DFT results

* excess V atom in non-crystalline W₃₉Si₂₃N₃₈, initially placed in the largest voids and relaxed, averaged over sites: PBEsol on r2SCAN geometries (remark: the same calculation in r2SCAN missed its lab check; a learned potential made the glass; the glass settled further at some sites; single hops understate the barrier to diffusion) lowest hopping barrier (single jump) 1.64 eV, saddle-point solution energy of the lowest-barrier hop vs. bulk V 0.86 eV
* interstitially incorporated Pd in amorphous Ru₅₀Ti₅₀, initially placed in the largest voids and relaxed, averaged over sites: r²SCAN (remark: this method missed its lab check; a learned potential made the glass; single hops understate the barrier to diffusion) lowest hopping barrier (single jump) 1.20 eV
* an extra Ta atom in amorphous Ru80P20, relaxed from the largest voids, mean over sites: r²SCAN (remark: this method missed its lab check; a learned potential made the glass; other atoms move most in some hops; single hops understate the barrier to diffusion) lowest hopping barrier (single jump) 1.35 eV
* interstitially incorporated Re in amorphous Ru₅₀Zr₅₀, initially placed in the largest voids and relaxed, averaged over sites: r²SCAN (remark: this method missed its lab check; a learned potential made the glass; single hops understate the barrier to diffusion) lowest hopping barrier (single jump) 1.05 eV
* interstitially incorporated Sn in amorphous TaB₂, initially placed in the largest voids and relaxed, averaged over sites: r²SCAN (remark: this method missed its lab check; a learned potential made the glass; other atoms move most in some hops; single hops understate the barrier to diffusion) lowest hopping barrier (single jump) 2.49 eV, saddle-point solution energy of the lowest-barrier hop vs. bulk Sn 6.45 eV
* an extra Li atom in amorphous TaB2, relaxed from the largest voids, mean over sites: RPBE on r2SCAN geometries (remark: the same calculation in r2SCAN missed its lab check; a learned potential made the glass; other atoms move most in some hops; the glass settled further at some sites; single hops understate the barrier to diffusion) lowest hopping barrier (single jump) 2.23 eV, saddle-point solution energy of the lowest-barrier hop vs. bulk Li 2.15 eV
* interstitially incorporated Y in amorphous Ta₅₀C₂₅N₂₅, initially placed in the largest voids and relaxed, averaged over sites: PBEsol on r2SCAN geometries (remark: the same calculation in r2SCAN missed its lab check; a learned potential made the glass; single hops understate the barrier to diffusion) lowest hopping barrier (single jump) 2.50 eV, saddle-point solution energy of the lowest-barrier hop vs. bulk Y 1.99 eV
* an extra Re atom in amorphous Ni50Ta50, relaxed from the largest voids, mean over sites: PBEsol on r2SCAN geometries (remark: the same calculation in r2SCAN missed its lab check; a learned potential made the glass; single hops understate the barrier to diffusion) lowest hopping barrier (single jump) 1.44 eV
* an extra Zn atom in amorphous Ru50Ta50, relaxed from the largest voids, mean over sites: PBEsol on r2SCAN geometries (remark: the same calculation in r2SCAN missed its lab check; a learned potential made the glass; some hops end in hardly any well; single hops understate the barrier to diffusion) lowest hopping barrier (single jump) 1.25 eV
* excess V atom in non-crystalline Ta₅₀C₂₅N₂₅, initially placed in the largest voids and relaxed, averaged over sites: RPBE on r2SCAN geometries (remark: the same calculation in r2SCAN missed its lab check; a learned potential made the glass; the glass settled further at some sites; single hops understate the barrier to diffusion) lowest hopping barrier (single jump) 2.25 eV
* an extra Ga atom in amorphous W2C, relaxed from the largest voids, mean over sites: r²SCAN (remark: this method missed its lab check; a learned potential made the glass; other atoms move most in some hops; single hops understate the barrier to diffusion) lowest hopping barrier (single jump) 2.40 eV
* interstitially incorporated K in amorphous W₅₀Si₂₀N₃₀, initially placed in the largest voids and relaxed, averaged over sites: RPBE on r2SCAN geometries (remark: the same calculation in r2SCAN missed its lab check; a learned potential made the glass; other atoms move most in some hops; single hops understate the barrier to diffusion) lowest hopping barrier (single jump) 2.33 eV, saddle-point solution energy of the lowest-barrier hop vs. bulk K 5.48 eV
* interstitially incorporated P in amorphous Ir₄₅Ta₅₅, initially placed in the largest voids and relaxed, averaged over sites: PBEsol on r2SCAN geometries (remark: the same calculation in r2SCAN missed its lab check; a learned potential made the glass; single hops understate the barrier to diffusion) lowest hopping barrier (single jump) 1.02 eV
* interstitially incorporated Zn in amorphous ZrB₂, initially placed in the largest voids and relaxed, averaged over sites: RPBE on r2SCAN geometries (remark: the same calculation in r2SCAN missed its lab check; a learned potential made the glass; single hops understate the barrier to diffusion) lowest hopping barrier (single jump) 1.76 eV, saddle-point solution energy of the lowest-barrier hop vs. bulk Zn 2.47 eV
* interstitially incorporated Mg in amorphous Ru₄₆W₂₈N₂₆, initially placed in the largest voids and relaxed, averaged over sites: PBEsol on r2SCAN geometries (remark: the same calculation in r2SCAN missed its lab check; a learned potential made the glass; the glass settled further at some sites; single hops understate the barrier to diffusion) lowest hopping barrier (single jump) 1.36 eV, saddle-point solution energy of the lowest-barrier hop vs. bulk Mg 0.72 eV
* interstitially incorporated Li in amorphous Hf₄₁Si₁₁N₄₈, initially placed in the largest voids and relaxed, averaged over sites: PBEsol on r2SCAN geometries (remark: the same calculation in r2SCAN missed its lab check; a learned potential made the glass; single hops understate the barrier to diffusion) lowest hopping barrier (single jump) 1.29 eV, saddle-point solution energy of the lowest-barrier hop vs. bulk Li 0.67 eV
* interstitially incorporated K in amorphous Ta₅₀N₃₂O₁₈, initially placed in the largest voids and relaxed, averaged over sites: PBEsol on r2SCAN geometries (remark: the same calculation in r2SCAN missed its lab check; a learned potential made the glass; some hops end in hardly any well; the glass settled further at some sites; other atoms move most in some hops; single hops understate the barrier to diffusion) lowest hopping barrier (single jump) 2.06 eV, saddle-point solution energy of the lowest-barrier hop vs. bulk K 2.27 eV
* interstitially incorporated Ta in amorphous Ir₄₅Ta₅₅, initially placed in the largest voids and relaxed, averaged over sites: RPBE on r2SCAN geometries (remark: the same calculation in r2SCAN missed its lab check; a learned potential made the glass; other atoms move most in some hops; single hops understate the barrier to diffusion) lowest hopping barrier (single jump) 1.50 eV
* interstitially incorporated Sn in amorphous TiB₂, initially placed in the largest voids and relaxed, averaged over sites: PBEsol on r2SCAN geometries (remark: the same calculation in r2SCAN missed its lab check; a learned potential made the glass; the glass settled further at some sites; single hops understate the barrier to diffusion) lowest hopping barrier (single jump) 3.12 eV
* interstitially incorporated In in amorphous Ni₅₀Zr₅₀, initially placed in the largest voids and relaxed, averaged over sites: PBEsol on r2SCAN geometries (remark: the same calculation in r2SCAN missed its lab check; a learned potential made the glass; single hops understate the barrier to diffusion) lowest hopping barrier (single jump) 1.22 eV
* interstitially incorporated Pd in amorphous TaC, initially placed in the largest voids and relaxed, averaged over sites: PBEsol on r2SCAN geometries (remark: the same calculation in r2SCAN missed its lab check; a learned potential made the glass; the glass settled further at some sites; some hops end in hardly any well; single hops understate the barrier to diffusion) lowest hopping barrier (single jump) 1.79 eV, saddle-point solution energy of the lowest-barrier hop vs. bulk Pd 0.99 eV
* interstitially incorporated Zn in amorphous NbN, initially placed in the largest voids and relaxed, averaged over sites: RPBE on r2SCAN geometries (remark: the same calculation in r2SCAN missed its lab check; a learned potential made the glass; other atoms move most in some hops; single hops understate the barrier to diffusion) lowest hopping barrier (single jump) 1.43 eV
* interstitially incorporated Nb in amorphous Ti₃₅Al₁₅N₅₀, initially placed in the largest voids and relaxed, averaged over sites: PBEsol on r2SCAN geometries (remark: the same calculation in r2SCAN missed its lab check; a learned potential made the glass; single hops understate the barrier to diffusion) lowest hopping barrier (single jump) 2.30 eV, saddle-point solution energy of the lowest-barrier hop vs. bulk Nb 2.11 eV
* interstitially incorporated Be in amorphous Ni₅₅W₄₅, initially placed in the largest voids and relaxed, averaged over sites: RPBE on r2SCAN geometries (remark: the same calculation in r2SCAN missed its lab check; a learned potential made the glass; single hops understate the barrier to diffusion) lowest hopping barrier (single jump) 1.12 eV
* interstitially incorporated Ga in amorphous ZrB₂, initially placed in the largest voids and relaxed, averaged over sites: PBEsol on r2SCAN geometries (remark: the same calculation in r2SCAN missed its lab check; a learned potential made the glass; single hops understate the barrier to diffusion) lowest hopping barrier (single jump) 1.84 eV, saddle-point solution energy of the lowest-barrier hop vs. bulk Ga 2.28 eV
* an extra Si atom in amorphous W64B20N16, relaxed from the largest voids, mean over sites: RPBE on r2SCAN geometries (remark: the same calculation in r2SCAN missed its lab check; a learned potential made the glass; a lower path may be missing; single hops understate the barrier to diffusion) lowest hopping barrier (single jump) 1.56 eV, saddle-point solution energy of the lowest-barrier hop vs. bulk Si 1.61 eV
* an extra Sn atom in amorphous NbN, relaxed from the largest voids, mean over sites: r²SCAN (remark: this method missed its lab check; a learned potential made the glass; the glass settled further at some sites; single hops understate the barrier to diffusion) lowest hopping barrier (single jump) 1.91 eV
* an extra Ga atom in amorphous W50Si20N30, relaxed from the largest voids, mean over sites: r²SCAN (remark: this method missed its lab check; a learned potential made the glass; the glass settled further at some sites; some hops don't start from their lowest state; single hops understate the barrier to diffusion) lowest hopping barrier (single jump) 1.66 eV, saddle-point solution energy of the lowest-barrier hop vs. bulk Ga 2.40 eV
* interstitially incorporated Sn in amorphous WSi₂, initially placed in the largest voids and relaxed, averaged over sites: RPBE on r2SCAN geometries (remark: the same calculation in r2SCAN missed its lab check; a learned potential made the glass; a lower path may be missing; single hops understate the barrier to diffusion) lowest hopping barrier (single jump) 0.94 eV, saddle-point solution energy of the lowest-barrier hop vs. bulk Sn 2.16 eV
* interstitially incorporated P in amorphous ZrB₂, initially placed in the largest voids and relaxed, averaged over sites: r²SCAN (remark: this method missed its lab check; a learned potential made the glass; other atoms move most in some hops; single hops understate the barrier to diffusion) lowest hopping barrier (single jump) 1.32 eV, saddle-point solution energy of the lowest-barrier hop vs. bulk P 1.35 eV
* interstitially incorporated Ti in amorphous W₃₉Si₂₃N₃₈, initially placed in the largest voids and relaxed, averaged over sites: RPBE on r2SCAN geometries (remark: the same calculation in r2SCAN missed its lab check; a learned potential made the glass; the glass settled further at some sites; single hops understate the barrier to diffusion) lowest hopping barrier (single jump) 1.66 eV
* an extra Pt atom in amorphous W36Si14N50, relaxed from the largest voids, mean over sites: PBEsol on r2SCAN geometries (remark: the same calculation in r2SCAN missed its lab check; a learned potential made the glass; the glass settled further at some sites; single hops understate the barrier to diffusion) lowest hopping barrier (single jump) 1.20 eV, saddle-point solution energy of the lowest-barrier hop vs. bulk Pt 1.63 eV